DFT results

Task: estimate the DFT-LDA result for Y3ScGe4 [Cm] (remark: doubtful: it includes the strain energy of another functional's geometry).
Answer: mixing energy relative to ScGe and YGe in the Cmcm structure 22.12 meV/atom